DFT results

At the PBEsol on r2SCAN+rVV10 geometries level, SrTiO₃ in the perovskite structure with 1 Ga and 1 F substituting for Ti and O, respectively, per 4 f.u. (most stable configuration found, stress-free, Pm symmetry, pseudocubic setting (a ≤ b ≤ c)) (remark: not checked against measurements) shows a mean Ga Born charge Z* parallel to a of 4.27 e, a bb component of the Born effective charge tensor averaged over Ga sites of 4.42 e, a mean Born effective charge Z*cc of Ga of 3.56 e, a mean O Born charge Z* parallel to a of -3.01 e, a bb component of the Born effective charge tensor averaged over O sites of -2.96 e and a mean Born effective charge Z*cc of O of -2.67 e. According to r2SCAN-D4//ωB97X-D3(BJ), the gas-phase ion-pair formation e⁻ + nPrCHO → CH2CH2CHO⁺ (much stretched) + CH3⁻ + e⁻ (parent molecule: butanal) (remark: not checked against measurements; DFT may falsely share the charge between the ion's pieces) has a minimum energy thermochemically required for the reaction at 0 K of 11.74 eV. According to r2SCAN, an O atom (bonded to 1 In and 3 Zn; 3.69 Å from the defect) at interstitial H (charge +1; as a hydroxyl; nearest metals Zn at 2.3 Å, Zn at 2.4 Å, Zn at 2.4 Å, Zn at 2.5 Å and Zn at 2.9 Å) in amorphous In-Zn-O with In:Zn = 1:5 (remark: not checked against measurements; a learned potential made the glass; includes a lasting rearrangement of the glass; without the cell's charged background, about 0.2 eV higher per unit of positive charge; with the core hole its sign may differ) has an initial-state ΔBE(O 1s) vs. the O mean in the defect-free film of 0.04 eV and an initial-state oxygen 1s core-electron binding energy minus that of the same atom without the defect of 0.02 eV. According to B3LYP-D4/C-PCM with 12 explicit outer waters, H₂SO₃ in an aqueous medium (singlet, protonated at O ×2; ligand, in any protonation state: sulfite) has an average number of H-bonds donated to outer-shell waters of 2 and a mean number of HOH···solute hydrogen bonds from the outer waters of 3.7. According to r2SCAN+rVV10, tetragonal (P42/nmc) Hf0.5Zr0.5O2 with Ca on 3.12% of the cation sites and compensating vacancies on 1.56% of the O sites (clamped to the polar phase's (001) plane at -3% biaxial strain, in its own lowest orientation, one quasi-random Zr16Hf15CaO63 cell) (remark: this method missed its lab check) has a ΔE relative to the polar Pca2_1 film of 4.1 meV per formula unit. According to r2SCAN+rVV10, the etch step (*Si)(*SiF)SiF2 + HF(g) → (*SiF)SiF3 + *SiH (HF breaking the Si-Si back bond; once the site has reacted with 1 F2) on Si(110):F (1 F per top Si) (1.25 nm² supercell) has a ZPE correction to the activation energy from the adsorbed state of -0.02 eV, a ZPE correction to the transition-state energy relative to the separated reactants of 0.04 eV, a zero-point contribution to the adsorption energy of the reactant of 0.06 eV and a ΔE_ZPE for forming the product from the separated reactants of 0.03 eV. According to r2SCAN, O substituting for N at a mixed (a+c) threading dislocation in Ga1 N1 (P6₃mc) (b = (1/3)⟨11-23⟩, u = [0001], gliding on (11̄00), lowest-energy core of those found, linear defect density 1/(10.4 Å)) (remark: not checked against measurements) has a Fermi level above the bulk VBM at which the defect at the core changes between charge states +1 and -1 of 1.82 eV. According to r2SCAN-D4//ωB97X-D3(BJ), the electron-impact fragmentation of MoSCl₂ gas into the cation MoCl₂⁺ and the atomic anion S⁻ (remark: not checked against measurements) has a minimum energy thermochemically required for the reaction at 0 K of 11.18 eV.